compound & space group & system & theory & remark & result \\
\hline
Cr6AgSe8 & R-3 & - & SevenNet-l3i5 (machine-learned potential) & - & ΔE_f -0.38 eV per atom \\
cubic Cs2AgBiCl6 & - & biaxially strained by -1.5% in the (001) plane & DSH & - & theoretical direct gap E_g,dir 4.946 eV \\
CsCdCoH6 & P312 & at 9 GPa & LDA & - & conduction-band effective mass 0.90 mₑ \\
Y2ZnIn & Fm-3m & - & AM05 & doubtful: it includes the strain energy of another functional's geometry & ΔE_f -0.44 eV per atom \\
Ni5Pd & P4/mmm & - & PET-OMat-S (machine-learned potential) & - & frequency of the lowest Γ-point optical mode (negative values denote imaginary frequencies) 96.46 1/cm \\
SrAg2Pt & Cmcm & - & PBEsol & without LO-TO splitting & highest optical phonon frequency at Γ 158 1/cm \\
SnC2O4 & C2/c & biaxially strained by -1.5% in the (001) plane & rev-vdW-DF2 & - & strain energy 1.234 meV atom⁻¹; ⟨σ_∥⟩ (tension positive) -0.719 GPa \\
NbAl6 & C2/m & - & PBEsol & - & density 3.691 g/cm³; mean distance to the closest neighbouring atom 2.759 angstrom; length of lattice vector a 9.570 angstrom; unit-cell edge length b 2.843 angstrom; cell parameter along the c axis 8.556 angstrom; β (conventional cell) 100.0 deg \\
In2Al5GaTe4S4 & Cm & (100) biaxial strain, ε_∥ = +3.6%, ε_⊥ = 0 & r2SCAN+D3(BJ) & - & strain energy 21.74 meV atom⁻¹; ⟨σ_∥⟩ (tension positive) 3.307 GPa \\
Zr2TiS2Se4 & P3m1 & - & HSE06+D3(BJ) & - & theoretical direct gap E_g,dir 0.832 eV \\
BaHgBi & P63/mmc & - & MACE-MPA-0 (machine-learned potential) & - & bulk modulus K 25 GPa \\
Zr2FeSi2 & C2/m & [001] axis strained by -1.5%, remaining dimensions unchanged & PBEsol & - & mean density of states in a window of roughly ±0.2 eV centred on E_F 0.540 states/eV per atom; strain energy 3.336 meV atom⁻¹; uniaxial normal stress (compression negative) -4.706 GPa \\